a mean-field microkinetic model on rev-vdW-DF2 (worse than guessing on published processes) run on thermal ALD of NiAl on Al/Ni-terminated NiAl(110) from Ni(dmap)2, then Al(CH3)3, then H2, doses: 10 Pa for 2 s then 100 Pa for 10 s then 100 Pa for 10 s, with 5 s purges, dmap: 1-dimethylamino-2-propoxide (remark: this model missed its lab check; growth from the precursor alone may be false; the model has no sink for the precursor's carbon, so any that stays limits growth; saturation is unsure, as dense layers rebuild the surface; unlimited, CVD-like growth from an endless supply of gas, off the film's composition, with solid Al2O3 favoured; the amount may depend on the film's assumed reach) finished: net Al growth per cycle at 400 °C = 260 atoms/nm², net Ni growth per cycle at 400 °C = 390 atoms/nm²